First-principles data

[PBEsol] trigonal B3PAsSb (space group P3m1, trigonal): average electron effective mass = 0.31 m0
[mTASK] rhombohedral Na5H4F (space group R-3m, rhombohedral): average electron effective mass = 0.58 m0